| formula | case | method | remark | energy barrier from the adsorbed state [eV] | transition-state energy relative to the separated reactants [eV] | backward barrier from the adsorbed product state [eV] |
|---|---|---|---|---|---|---|
| hydroxylated low-cristobalite SiO2(101) with 4.9 non-geminal silanols per nm² | etch step (*O)2Si(OH)2 + H2O(g) + H2O(g) → (*O)Si(OH)3 + *OH + H2O(g) (H2O breaking the Si-O back bond, with a second H2O as the proton's relay; once the site has reacted with 1 H2O), cell area 1.63 nm² | r²SCAN+rVV10 | this method missed its lab check on barriers; a higher saddle may lie on the way | 1.24 | -0.20 | 0.69 |